First-principles data

Formula	Symmetry	Case	Functional	Remark	ΔE_sub [eV]
Ga3AlN3As	Cm, no. 8	In atom occupying an Al lattice site (site 1 of 2), substituted fraction x = 1/4	LDA	doubtful: it includes the strain energy of another functional's geometry	2.4